Simulation summary

r2SCAN gives trigonal LaMgNi₂Zn₂ in P-3m1, no. 164 a volume-normalised absorption cross-section of a small spherical particle in water over 400–700 nm of 20 μm²/μm³ and a volume-normalised absorption cross-section of a small spherical particle in water over 700–1350 nm of 4.5 μm²/μm³.

r2SCAN predicts that orthorhombic Mg₆Rh₅Zn in Immm, no. 71 has a volume-normalised absorption cross-section of a small spherical particle in water over 400–700 nm of 23 μm²/μm³ and a volume-normalised absorption cross-section of a small spherical particle in water over 700–1350 nm of 4.9 μm²/μm³.

r2SCAN gives tetragonal La₄AuAl₃ in P4/mmm, no. 123 a volume-normalised absorption cross-section of a small spherical particle in water over 400–700 nm of 16 μm²/μm³ and a volume-normalised absorption cross-section of a small spherical particle in water over 700–1350 nm of 4.0 μm²/μm³.

r2SCAN predicts that tetragonal YMg₃Pt₁₂ in P4/mmm, no. 123 has a volume-normalised absorption cross-section of a small spherical particle in water over 400–700 nm of 12 μm²/μm³ and a volume-normalised absorption cross-section of a small spherical particle in water over 700–1350 nm of 4.9 μm²/μm³.

r2SCAN predicts that Ti2MnCo in P4/mmm has a volume-normalised absorption cross-section of a small spherical particle in water over 400–700 nm of 8.0 μm²/μm³ and a volume-normalised absorption cross-section of a small spherical particle in water over 700–1350 nm of 3.4 μm²/μm³.

r2SCAN predicts that orthorhombic Hf₆FePt₂ in Amm2, no. 38 has a volume-normalised absorption cross-section of a small spherical particle in water over 400–700 nm of 15 μm²/μm³ and a volume-normalised absorption cross-section of a small spherical particle in water over 700–1350 nm of 4.9 μm²/μm³.

r2SCAN gives tetragonal SrPd₄P₂ in P4₂/mnm, no. 136 a volume-normalised absorption cross-section of a small spherical particle in water over 400–700 nm of 23 μm²/μm³ and a volume-normalised absorption cross-section of a small spherical particle in water over 700–1350 nm of 6.4 μm²/μm³.

r2SCAN predicts that orthorhombic Y₆Ni₂In in Immm, no. 71 has a volume-normalised absorption cross-section of a small spherical particle in water over 400–700 nm of 19 μm²/μm³ and a volume-normalised absorption cross-section of a small spherical particle in water over 700–1350 nm of 5.2 μm²/μm³.